DFT results

- F-terminated Si(100)-(2×1) (one F per dimer atom), surface Si atom (bonded to 3 Si, and to N of the adsorbate; 1.4 Å below the adsorbate-free surface's top heavy atom) beside reacted HfCp(NMe2)3 (split into C9H17FHfN2 (with F from the slab, with no bond to the surface) and C2H6N (on Si)), coverage 0.85 per nm²: PBEsol ΔSCF on r2SCAN+rVV10 geometries (remark: its lab check passed, but had no case like this; other products may be lower; less sure, as electrons probably drifted into a level that the hole pulls down) binding energy E_b of the silicon 2p3/2 level with respect to the vacuum level of the surface without adsorbates (calibrated to one measured line) 106.05 eV, Si 2p3/2 core-level shift with respect to the substrate line 0.41 eV
- pristine β-Si3N4(0001), surface Si atom (bonded to 3 N, and to N of the adsorbate; 0.2 Å below the adsorbate-free surface's top heavy atom; one of 3 alike) beside intact adsorbed Hf(NEtMe)4, coverage 0.67 per nm²: PBEsol ΔSCF on r2SCAN+rVV10 geometries (remark: its lab check passed, but had no case like this; the surface is metastable, as it has a lower form; partly dissociated, with a bond stretched by over 18%) binding energy E_b of the silicon 2p3/2 level with respect to the vacuum level of the surface without adsorbates (calibrated to one measured line) 106.97 eV, Si 2p3/2 core-level shift with respect to the substrate line 0.25 eV